La5Al2Te2 (Cmce) by r2SCAN+rVV10 -> cell volume per atom 32.0 Å3/atom